SrAuIn2Ge (space group I4mm) | AM05 | density of states within about 0.2 eV of the Fermi level: 0.268 states/eV per atom
YPdCdGe2 (space group No. 22) | r2SCAN | volume: 19 Å³/atom